monoclinic Cu₁₀Te₄S₁₃ (Cm) by r2SCAN shifted to the HSE06 gap -> static refractive index n(0) 3.23, high-frequency relative permittivity 10.4, optical constant n at 589 nm 3.73, long-wavelength Δn 0.124, double refraction for 589 nm light 0.523, energy at which direct absorption first reaches 1 per micrometre 1.55 eV